Computed values

m-ZrO2, C_O–Cl_O complex, lowest-energy configuration for each charge state by hybrid DFT (HSE06) (remark: not checked against measurements) => ΔE_form at ε_vol = -1.5% (hydrostatic), q = +3, EF at VBM 146 meV, ΔE_form at ε_vol = +1.5% (hydrostatic), q = +3, EF at VBM -213 meV, formation energy at -2% (001) biaxial strain relative to the unstrained crystal, charge state +3, Fermi level at the valence band maximum -81 meV, formation energy at +2% (001) biaxial strain relative to the unstrained crystal, charge state +3, Fermi level at the valence band maximum -159 meV, formation energy relative to the unstrained crystal at -1% strain under [100] uniaxial stress, charge +3, Fermi energy at the valence band edge -32 meV, formation energy relative to the unstrained crystal at +1% strain under [100] uniaxial stress, charge +3, Fermi energy at the valence band edge 16 meV
cubic BAs, Cr_B center, lowest-energy configuration for each charge state by hybrid DFT (HSE06) (remark: not checked against measurements) => ΔE_form at ε_vol = -1.5% (hydrostatic), q = -1, EF at VBM 234 meV, ΔE_form at ε_vol = +1.5% (hydrostatic), q = -1, EF at VBM -230 meV, strain-induced change in formation energy of the defect in charge state -1 with the Fermi level at the valence band maximum, most favourable orientation, (001) biaxial strain of -2% 307 meV, strain-induced change in formation energy of the defect in charge state -1 with the Fermi level at the valence band maximum, most favourable orientation, (001) biaxial strain of +2% -807 meV, formation energy at -1% strain under [110] uniaxial stress relative to the unstrained crystal, charge state -1, energetically most favourable orientation, Fermi level at the valence band maximum -5 meV, formation energy at +1% strain under [110] uniaxial stress relative to the unstrained crystal, charge state -1, energetically most favourable orientation, Fermi level at the valence band maximum -205 meV
o-HfO2 [Pca2_1, orthorhombic], Sr_Hf–v_O complex, lowest-energy configuration for each charge state by hybrid DFT (HSE06) (remark: not checked against measurements) => ΔE_form at ε_vol = -1.5% (hydrostatic), q = -2, EF at VBM 231 meV, ΔE_form at ε_vol = +1.5% (hydrostatic), q = -2, EF at VBM -225 meV, formation energy at -2% (001) biaxial strain relative to the unstrained crystal, charge state -2, Fermi level at the valence band maximum 305 meV, formation energy at +2% (001) biaxial strain relative to the unstrained crystal, charge state -2, Fermi level at the valence band maximum -373 meV, formation energy relative to the unstrained crystal at -1% strain under [100] uniaxial stress, charge -2, Fermi energy at the valence band edge 18 meV, formation energy relative to the unstrained crystal at +1% strain under [100] uniaxial stress, charge -2, Fermi energy at the valence band edge -23 meV
3C-SiC, C_Si–N_C complex, lowest-energy configuration for each charge state by hybrid DFT (HSE06) (remark: not checked against measurements) => ΔE_form at ε_vol = -1.5% (hydrostatic), q = +1, EF at VBM -198 meV, ΔE_form at ε_vol = +1.5% (hydrostatic), q = +1, EF at VBM 190 meV, strain-induced change in formation energy of the defect in charge state +1 with the Fermi level at the valence band maximum, most favourable orientation, (001) biaxial strain of -2% -285 meV, strain-induced change in formation energy of the defect in charge state +1 with the Fermi level at the valence band maximum, most favourable orientation, (001) biaxial strain of +2% 466 meV, formation energy at -1% strain under [110] uniaxial stress relative to the unstrained crystal, charge state +1, energetically most favourable orientation, Fermi level at the valence band maximum -98 meV, formation energy at +1% strain under [110] uniaxial stress relative to the unstrained crystal, charge state +1, energetically most favourable orientation, Fermi level at the valence band maximum 50 meV